Calculated properties

According to DFT (r2SCAN), an In atom (neighbours O at 2.11, 2.14, 2.19, 2.19, 2.23 and 2.35 Å; nearest metal Ga at 3.03 Å) in non-crystalline In–Ga–Zn oxide with [In]:[Ga]:[Zn] = 5:1:3 (quenched structure 1, no defects) (remark: not checked against measurements; a learned potential made the glass) has an initial-state contribution to the In 1s binding energy shift from the average over In atoms in the defect-free film of -0.07 eV.

According to HSE06 ΔSCF on r2SCAN+rVV10 geometries, a surface Zn atom (bonded to 3 O, and to N of the adsorbate; 1.6 Å below the adsorbate-free surface's top heavy atom) beside intact adsorbed In(NMe2)3 on clean amorphous InGaZnO₄ surface (θ = 0.86 nm⁻²) (remark: its lab check passed, but had no case like this; one small patch, and a learned potential made the glass) has a Zn 2p3/2 BE shift from the substrate signal of 0.26 eV.

According to rev-vdW-DF2, the reaction Ru(acac)2(CO)2* → Ru(acac)2(CO)* + CO* on Ru(0001) precovered with 12.6 Si per nm² (1.59 nm² cell, acac: acetylacetonate) (remark: the layer has a lower arrangement that the search missed; the search may have missed a lower arrangement of the layer; DFT didn't follow the whole path) has a Ru–C distance in the transition state, breaking bond of 2.03 Å, a magnitude of the TS imaginary frequency with the slab atoms held fixed of 111 cm^-1 and a net Bader charge on the adsorbate in the activated complex of -1.73 e.

At the LDA on r2SCAN+rVV10 geometries level, an unsupported (011) thin film of polar orthorhombic HfO₂ (space group Pmn21) with a thickness of 5 metal-atom layers (indexed with a = 3.4 Å, b = 5.1 Å, c = 3.8 Å, clean slab biaxially strained by +1.5%) (remark: not checked against measurements) shows a parent-crystal energy at the film's strain, referenced to the bulk monoclinic P21/c phase at zero strain of 132.2 meV per cation and a vacuum-level shift on going from the negatively to the positively polarised face of 0.00 eV.

According to ωB97M-V//ωB97X-D3(BJ), gaseous PbMe4 (name: tetramethyllead) (remark: the ion is at best metastable) has a root-mean-square radius of the excess electron's orbital at the optimized anion geometry of 2.6 Å.

At the PBEsol on r2SCAN+rVV10 geometries level, a shorted TiC/KNbO₃/TiC ferroelectric capacitor (tetragonal P4mm film, all layers (001)-oriented) (16 cation planes thick, ending in NbO2 below and KO above, rock-salt TiC strained to fit the film, abrupt single-domain model) (remark: not checked against measurements; the electrode is strained by up to 8.1%; sensitive to the k-mesh; carriers spilled into the film in r2SCAN+rVV10, so barriers and fields reflect a pinned band edge, not the interface; such voltages were far off in lab checks, mostly with the wrong sign) shows a built-in voltage V_bi (top minus bottom electron barrier, D = 0) of 0.13 V.

At the HSE06 on r2SCAN geometries level, an In atom (bonded to 6 O; 2.79 Å from the defect) at interstitial H (charge +1; as a hydroxyl; nearest metals In at 2.6 Å, Zn at 2.7 Å, In at 2.7 Å, Ga at 2.7 Å and In at 2.8 Å) in non-crystalline In–Ga–Zn oxide with [In]:[Ga]:[Zn] = 3:1:1 (remark: such values missed their lab check, which had only other elements; a learned potential made the glass) shows a ¹¹⁵In nuclear quadrupole coupling constant (C_Q) of -95 MHz.

At the rev-vdW-DF2 on r2SCAN+rVV10 geometries level, the reaction Mg-O + HF → Mg-F + H-O of one molecule with one Mg-O bond in a-MgSiO₃ (at one 2.02 Å bond picked for a low product, with the attacked Mg bonded to 5 O, and the leaving O to 1 Si and 2 Mg at angles of 91° and 137° to the bond) (remark: not checked against measurements; a learned potential made the glass; other bonds change too; the search is unsure in glasses with a metal; counted from a lower form of the glass) shows an E(pre-reaction complex) − E(empty glass) − E(free molecule) of -0.97 eV.

At the r2SCAN+rVV10 level, the ligand transfer O* + NbF5 → O-NbF4* + F*, which hands F to a top Cu atom (originally bonded to 3 O) on unpassivated CuO(111) surface (1.39 nm² surface cell) (remark: not checked against measurements; r2SCAN+rVV10 distorts this crystal's cell) shows an adsorption energy before reaction (negative if bound) of -2.41 eV and a reaction energy referenced to the separated reactants of -2.17 eV.

According to scalar-relativistic r2SCAN, an isolated Rb⁰–Pd⁰ atom pair (lowest-lying electronic state obtained) has a highest occupied molecular orbital (HOMO) energy at r = 1.3 Å of -3.04 eV, a highest occupied molecular orbital (HOMO) energy at r = 1.4 Å of -3.02 eV, a highest occupied molecular orbital (HOMO) energy at r = 1.5 Å of -2.99 eV, a highest occupied molecular orbital (HOMO) energy at r = 1.6 Å of -2.98 eV, a highest occupied molecular orbital (HOMO) energy at r = 1.8 Å of -2.99 eV and a highest occupied molecular orbital (HOMO) energy at r = 2 Å of -3.05 eV.

According to r2SCAN-D4//ωB97X-D3(BJ), the exit-channel complex of the gas-phase VOCl₃ + SiH₃ → VOCl₂ + SiH₃Cl abstraction (calculated as a doublet) (remark: not checked against measurements) has a H(298 K) − ΣH(free reactants, 298 K) of -153.2 kJ mol⁻¹.

According to LAK on r2SCAN geometries, a Zn atom (neighbours O at 1.86, 1.91 and 1.92 Å; nearest metal Zn at 2.98 Å; 2.32 Å from the defect) at an O vacancy (charge +1; the missing O was bonded to 1 In, 1 Ga and 2 Zn; nearest metals Ga at 1.9 Å, Zn at 2.0 Å, Zn at 2.3 Å, In at 2.8 Å and Ga at 3.5 Å) in amorphous In-Ga-Zn oxide (In:Ga:Zn = 1:3:6) (remark: not checked against measurements; a learned potential made the glass; the isotropic part lacks core polarization; this form is never the stable one in HSE06) has an A_iso(⁶⁷Zn) of -12.8 MHz, a smallest-magnitude principal value of the ⁶⁷Zn hyperfine tensor of -9.0 MHz, a ⁶⁷Zn hyperfine principal value (intermediate in magnitude) of -14.2 MHz and a zinc-67 principal hyperfine parameter A of largest magnitude of -15.1 MHz.

At the RPBE level, the (132) twin boundary in C54 TiSi₂ (a < b < c) (remark: not checked against measurements) shows a grain boundary energy of 0.948 J/m2.

According to DFT (PBEsol), the Co(Pt) defect in PtSi [#62] (remark: not checked against measurements; the crystal distorts easily, so it may depend on the cell) has a formation energy relative to the most stable Co site in the extreme Pt-rich limit, where a native defect has zero formation energy of 0.00 eV, a formation energy relative to the most stable Co site in the extreme Si-rich limit, where a native defect has zero formation energy of 0.00 eV and a relative formation energy of Co (most stable site = 0) at chemical potentials midway between the two limits of 0.00 eV.

According to r2SCAN+rVV10, one H2O molecule in non-crystalline SiOₓ of composition x = 1.5 (Si₄₄O₆₆ cell) (guest at the saddle point in one glass model's migration bottleneck, inside a ring with 7 Si and 6 O members, centred 1.92 Å from the nearest atom before gas insertion, tightest contact H to O 1.60 Å) (remark: the glass is a bond-switching model) has an ω_harm of the guest (highest mode, fixed host) of 3610 cm^-1, a 2nd highest harmonic eigenfrequency of the guest with the glass immobilised of 3530 cm^-1, a 3rd highest harmonic eigenfrequency of the guest with the glass immobilised of 1650 cm^-1, a 4th highest harmonic eigenfrequency of the guest with the glass immobilised of 720 cm^-1, a 5th highest harmonic eigenfrequency of the guest with the glass immobilised of 640 cm^-1 and a 6th highest harmonic eigenfrequency of the guest with the glass immobilised of 570 cm^-1.

At the ωB97X-D3(BJ) level, the gas-phase oxidative addition of H₂O to Ir(CH₂CHCH₂)(CO)₃ to form IrH(CH₂CHCH₂)(OH)(CO)₃ shows a charge on the iridium centre in the product by Hirshfeld partitioning of 0.17 e.

According to B2GP-PLYP-D3(BJ)//ωB97X-D3(BJ), dissociative ionization of gas-phase CoHF₂ by electron impact to give CoHF⁺ + F + 2e⁻ (remark: not checked against measurements; spin-contaminated) has an E_th (thermochemical, 0 K) of 14.05 eV.

At the B3LYP-D4/C-PCM level, the intermediate in the aqueous oxidation of the Si-Si bond of Si(SiH3)F2-SiH3 (a cluster model of silicon) by H2O2 with NH3 (3 further explicit waters, etchant at 1 mol/L, its parts already together, multistep oxidation; at this point: adduct) shows a Si-Si bond distance (bond to the leaving group) of 2.369 Å, a Si-O bond length (entering group) of 1.831 Å and a bond angle between the newly attached and departing groups of 87 degrees.

According to r2SCAN+rVV10, TiO₂ in the rutile structure with V on 1 of the Ti sites and N on 1 of the O sites in 8 formula units (energetically most favorable arrangement found, stress-free monoclinic cell (Cm), referred to ideal rutile axes with a ≤ b) (remark: this method missed its lab check; the cell is polar, so this may be a frozen ferroelectric's response; undoped rutile TiO2 comes out much too soft) has an ω_soft (E ∥ a) of 74 cm^-1, a soft TO mode frequency for E ∥ b of 74 cm^-1, a soft-mode frequency (E ∥ c) of 90 cm^-1, a soft-mode fraction of the ionic dielectric constant along a of 0.11, a ratio of the soft-mode dielectric strength to the ionic permittivity along b of 0.11 and a ratio of the soft-mode dielectric strength to the ionic permittivity along c of 0.14.

According to DFT-LDA, w-AlN:Lu with Lu at 8.33% of cation sites (zero stress, single Al₄₄Lu₄N₄₈ SQS, lowest-energy unconstrained switching path found, 48 f.u. reversed) (remark: not checked against measurements) has a switching barrier E_b of 78.4 meV per formula unit.

According to r2SCAN+rVV10, the band of the O-H stretch of hydrogen-bonded OH bonded to two La (one mode per cell) on hydroxylated (0001) face of La₂O₃ in the hexagonal phase with an areal density of 10.0 OH per nm² (cell area 1.2 nm²) (remark: not checked against measurements; one of several forms of this termination) has an infrared intensity I_⊥ (per cell, field perpendicular to the surface plane) of 5.0 km/mol.

According to transition-state theory on rev-vdW-DF2//r2SCAN+rVV10, the reaction HfCp(NMe2)3 → Hf(C5H5)(NMe2)2* + NMe2* (HfCp(NMe2)3 = (cyclopentadienyl)tris(dimethylamido)hafnium) at a full inhibitor layer of butylphosphonic acid (bound by BuPO3H2 → PC4H10O3* + ½ H2; 5.4 per nm²) on Cu(111) (clean surface) (at a gas pressure of 10 Pa, in a 1.48 nm² simulation cell) (remark: not checked against measurements; a surface atom is drawn up, over an unknown barrier; from a constrained structure, not a true saddle; its electronic state is in doubt; the inhibitors move aside, over an unknown barrier; with estimated vibrations) has a common logarithm of the forward reaction rate coefficient (per second, from the adsorbed state) at 250 °C of -23.8.

At the r2SCAN-D4//PBE0-D3(BJ) level, the gas-phase reaction Ta(OtBu)5 → Ta(OH)(OtBu)4 + Me2C=CH2 (remark: not checked against measurements) shows a ΔrH(298 K) of 60.8 kJ mol⁻¹.

At the CCSD(T)//ωB97X-D3(BJ) level, the electron-induced heterolytic cleavage ReOCl → ReCl⁺ + O⁻ in the gas phase (remark: not checked against measurements; some of this molecule's thresholds have a large triples correction; includes a large, rough spin-orbit shift) shows an E_th (thermochemical, 0 K) of 13.15 eV.